orthorhombic antipolar polymorph of ZrO2 with Pbca symmetry, lattice-matched to the polar phase's (001) plane under +2% biaxial strain, in its own preferred orientation by energy; LDA (remark: not checked against measurements); calculated energy band gap: 3.73 eV
dipolar dissociation (DD) channel e⁻ + IrFCl → F⁻ + [IrCl]⁺ + e⁻ (gas phase); CCSD(T)//ωB97X-D3(BJ) (remark: not checked against measurements); minimum energy thermochemically required for the reaction at 0 K: 10.37 eV
interstitial Tl solute atom in hydrogen-containing amorphous silicon nitride (SiN:H, 20% H), average of the lowest-energy sites of the cells; DD-PBE0 on r2SCAN geometries (remark: not checked against measurements; the glass is a bond-switching model; the guest binds to a flaw of the glass in some cells); E(3+/1+) - E_VBM: 1.64 eV; E(1+/0) - E_VBM: 4.11 eV
fourth transition state in the aqueous cleavage of the Si-O bond of Si(OH)3-OAl(OH)2(H2O) (a cluster model of a silicate of Al) by HF, 3 further explicit waters, etchant at 1 mol/L, associative path; at this point: 2 H transfers; B3LYP-D4/C-PCM; interatomic distance r(Si-O) for the bond to the departing group: 1.827 angstrom; magnitude of the imaginary frequency ν‡: 518 cm-1